First-principles data

According to r²SCAN, MoBa₂O₅ (P2₁/c) has a cell volume per atom of 20 A^3/atom. According to r²SCAN, ZnCl₂O₄ (C2) has a cell volume per atom of 14 A^3/atom.